Computed values

We ran DFT (r2SCAN) on wurtzite GaN with Ca on 25% of the cation sites and Nb on 12.5% of the cation sites (stress-free, one quasi-random Ga30Ca12Nb6N48 cell, single domain) (remark: not checked against measurements) and found that its piezoelectric constant e31 is -0.70 C m⁻², its piezoelectric constant e15 is -0.35 C m⁻² and its thin-film piezoelectric stress constant e31,f (clamped) is -0.66 C m⁻². We ran DFT-PBEsol on vacancy-compensated Ho-doped Pca2₁ Hf0.5Zr0.5O2, Ho on 18.8% of cation sites and vacancies on 4.69% of O sites (zero stress, single Hf13Zr13Ho6O61 SQS, single domain, axis 1 ∥ long axis, axis 3 ∥ P (fluorite reference)) (remark: not checked against measurements; the polar phase is strongly distorted; a more distorted form of the stress-free polar phase is lower) and found that its piezoelectric constant e31 is 0.61 C m⁻², its piezoelectric constant e32 is -0.27 C m⁻², its piezoelectric constant e15 is 0.23 C m⁻² and its piezoelectric constant e24 is 0.34 C m⁻². When vacancy-compensated Al-doped Pca2₁ Hf0.25Zr0.75O2, Al on 12.5% of cation sites and vacancies on 3.12% of O sites (zero stress, single Zr21Hf7Al4O62 SQS, single domain, axis 1 ∥ long axis, axis 3 ∥ P (fluorite reference)) is calculated with DFT-PBEsol (remark: not checked against measurements; a more distorted form of the stress-free polar phase is lower), the piezoelectric constant e31 is -1.87 C m⁻², the piezoelectric constant e32 is -2.17 C m⁻², the piezoelectric constant e15 is -0.08 C m⁻² and the piezoelectric constant e24 is 0.63 C m⁻². When polar orthorhombic (Pca21) HfO2 with Y on 6.25% of the cation sites and V on 6.25% of the cation sites (zero stress, single Hf28Y2V2O64 SQS, single domain, axis 1 ∥ long axis, axis 3 ∥ P (fluorite reference)) is calculated with r2SCAN+rVV10 (remark: not checked against measurements), the piezoelectric constant e31 is -3.17 C m⁻², the piezoelectric constant e32 is -2.23 C m⁻², the piezoelectric constant e15 is 0.39 C m⁻² and the piezoelectric constant e24 is 0.80 C m⁻².